formula & space group & case & method & remark & highest optical phonon frequency at Γ [cm⁻¹] \\
\hline
K$_2$GeSeTe & P2$_1$/m & - & PBEsol & without LO-TO splitting & 254 \\
Ge$_2$N$_2$O & Cmc2$_1$ & uniaxially strained by -1% along [010] & PBEsol & without LO-TO splitting & 881 \\
Li$_3$PSe$_4$ & Pmn2$_1$ & - & PBEsol & without LO-TO splitting & 444 \\
L10 VPt & - & ε$_{biax}$ = +1.5% in the (100) plane & PET-OMat-S (machine-learned potential) & without LO-TO splitting & 200 \\
CsNa$_2$Sb & R-3m & - & PBEsol & without LO-TO splitting & 177 \\
BiTeF & P6$_3$mc & - & AM05 & without LO-TO splitting & 211 \\
AcScTeO$_6$ & P312 & uniaxially strained by +1% along [0001] & PBEsol+D3(BJ) & without LO-TO splitting & 682 \\
HfAgCu & P4/nmm & - & PBEsol & without LO-TO splitting & 192 \\
Zn$_2$Ge$_2$P$_3$Sb & C2 & - & PET-MAD-S 1.6 (machine-learned potential) & without LO-TO splitting & 358 \\
TiAuIn$_2$ & P4/mmm & -3.6% uniaxial deformation along [001], cell otherwise fixed & HSE12s+SOC & without LO-TO splitting & 257 \\
C54 RuAl$_2$ & - & uniaxially strained by +1.5% along [010] & MACE-MPA-0 (machine-learned potential) & without LO-TO splitting & 375 \\
TlAlCl$_2$F$_4$ & C2/m & - & PBEsol & without LO-TO splitting & 629 \\
Pb$_2$Sn$_2$HgS$_5$ & Cm & - & r²SCAN & without LO-TO splitting & 330 \\
Cu$_2$InAlO$_4$ & P2/m & - & PET-OMAD-S (machine-learned potential) & without LO-TO splitting & 699 \\
ordered Ga$_{0.4}$Al$_{0.6}$P & Imm2 & - & r²SCAN & without LO-TO splitting & 453 \\
TaNbNi & Fmmm & - & PBEsol & without LO-TO splitting & 333 \\